DFT results

We ran PET-OMat-S (machine-learned potential) on LaYSbSe (P2/m, #10) and found that its formation energy is -1.53 eV per atom.